Na + Kr system (two neutral atoms in free space), most stable electronic state found within the spin-unrestricted approach
functional: scalar-relativistic MP2
remark: unlike r2SCAN's
net unpaired electron count at an internuclear distance of 0.3 Å: 1